{"formula": "Ni3Sn-type Pt3U", "case": "(0001) face, 5.0 Å thick film", "xc": "HSE06 hybrid DFT", "DOS near EF (about ±0.2 eV) [states/eV per atom]": 0.396, "spin polarization near the Fermi level [%]": 4.55, "largest on-site spin moment [μ_B]": 1.931}
{"formula": "In2Au2Ca", "sg": "I4/mmm", "xc": "rMS-RPBEl", "DOS near EF (about ±0.2 eV) [states/eV per atom]": 0.467}
{"formula": "InPt3", "sg": "P63/mmc", "case": "(0001) face, 9.2 Å thick film", "xc": "r2SCAN meta-GGA", "DOS near EF (about ±0.2 eV) [states/eV per atom]": 1.024}
{"formula": "manganese (Mn)", "sg": "P63/mmc", "case": "(0001) face, 15.9 Å thick film", "xc": "DFT (PBEsol)", "DOS near EF (about ±0.2 eV) [states/eV per atom]": 1.234}
{"formula": "Ti2CoGa", "sg": "P4/mmm", "case": "(110) surface, 9.8 Å film", "xc": "DFT-LDA", "DOS near EF (about ±0.2 eV) [states/eV per atom]": 1.117}
{"formula": "Pd6MnV2", "sg": "C2/m", "case": "(0 0 1) face, 7.7 Å thick film", "xc": "DFT (PBEsol)", "remark": "doubtful", "DOS near EF (about ±0.2 eV) [states/eV per atom]": 0.851, "spin polarization near the Fermi level [%]": -47.54, "largest on-site spin moment [μ_B]": 3.338}
{"formula": "Au2Nb3", "sg": "I4/mmm", "case": "(1 1 0) face, 7.2 Å thick film", "xc": "HISS", "DOS near EF (about ±0.2 eV) [states/eV per atom]": 0.549}
{"formula": "GaRuZrSc", "sg": "P4mm", "xc": "rev-vdW-DF2", "DOS near EF (about ±0.2 eV) [states/eV per atom]": 0.370, "average Fermi velocity [10⁵ m/s]": 3.166}
{"formula": "Al3Ag8", "sg": "C2/m", "case": "(0 0 1) face, 10.1 Å thick film", "xc": "rev-vdW-DF2", "DOS near EF (about ±0.2 eV) [states/eV per atom]": 0.298}
{"formula": "CuHf3C", "sg": "Cmcm", "case": "(1 1 0) face, 12.6 Å thick film", "xc": "r2SCAN+SOC", "DOS near EF (about ±0.2 eV) [states/eV per atom]": 0.573}
{"formula": "AlTi2", "sg": "P-62m", "case": "(10-10) face, 17.3 Å thick film", "xc": "DFT-LDA", "DOS near EF (about ±0.2 eV) [states/eV per atom]": 0.830}
{"formula": "In2AuPd", "sg": "Fm-3m", "case": "(1 1 0) face, 7.0 Å thick film", "xc": "TM", "DOS near EF (about ±0.2 eV) [states/eV per atom]": 0.324}
{"formula": "Y3Cu", "sg": "P4/mmm", "xc": "r2SCAN+SOC", "DOS near EF (about ±0.2 eV) [states/eV per atom]": 1.406, "average Fermi velocity [10⁵ m/s]": 2.385}
{"formula": "Al2Mn", "sg": "Fddd", "case": "(0 1 0) face, 9.8 Å thick film", "xc": "DFT-LDA", "DOS near EF (about ±0.2 eV) [states/eV per atom]": 0.670, "spin polarization near the Fermi level [%]": -49.28, "largest on-site spin moment [μ_B]": 2.286}
{"formula": "Y6RuGa2", "sg": "P-62m", "xc": "r2SCAN meta-GGA", "DOS near EF (about ±0.2 eV) [states/eV per atom]": 0.999}
{"formula": "NiYMg2", "sg": "Cmcm", "case": "(1 1 0) face, 11.1 Å thick film", "xc": "TM", "DOS near EF (about ±0.2 eV) [states/eV per atom]": 0.750}
{"formula": "TaCo5Al4", "sg": "P4/mmm", "case": "(101) surface, 8.2 Å film", "xc": "mBEEF", "DOS near EF (about ±0.2 eV) [states/eV per atom]": 0.443, "spin polarization near the Fermi level [%]": 22.15, "largest on-site spin moment [μ_B]": 1.731}
{"formula": "Cu4Ag5", "sg": "Fmm2", "case": "(0 1 0) face, 5.9 Å thick film", "xc": "HSE06 hybrid DFT", "DOS near EF (about ±0.2 eV) [states/eV per atom]": 0.298}
{"formula": "HfGeTe", "case": "(100) film, about 10 Å thick, with Pb for the outermost Ge", "xc": "DFT (PBEsol)", "DOS near EF (about ±0.2 eV) [states/eV per atom]": 0.348}
{"formula": "FeRuLa2Si4", "sg": "Amm2", "xc": "r2SCAN meta-GGA", "DOS near EF (about ±0.2 eV) [states/eV per atom]": 0.483, "Voigt–Reuss–Hill shear modulus [GPa]": 74.84, "Young's modulus E in the Hill approximation [GPa]": 184.1, "ν (Hill average)": 0.230, "longitudinal sound velocity vl (polycrystalline) [km/s]": 5.921, "aggregate shear-wave velocity VS [km/s]": 3.506}
{"formula": "HfVAu4", "sg": "P4/mmm", "case": "(101) surface, 12.8 Å film", "xc": "DFT-LDA", "DOS near EF (about ±0.2 eV) [states/eV per atom]": 0.928, "spin polarization near the Fermi level [%]": 39.49, "largest on-site spin moment [μ_B]": 2.316}
{"formula": "Nb4AlC2P", "sg": "P-6m2", "case": "(11-20) surface, 4.8 Å film", "xc": "BEEF-vdW", "DOS near EF (about ±0.2 eV) [states/eV per atom]": 0.660}
{"formula": "TaNiSi", "sg": "R-3m", "case": "(10-11) surface, 6.6 Å film", "xc": "DFT (PBEsol)", "DOS near EF (about ±0.2 eV) [states/eV per atom]": 0.924}
{"formula": "Ca2Sr5", "sg": "C2/m", "case": "(1 1 0) face, 10.6 Å thick film", "xc": "r2SCAN+D4", "DOS near EF (about ±0.2 eV) [states/eV per atom]": 1.308}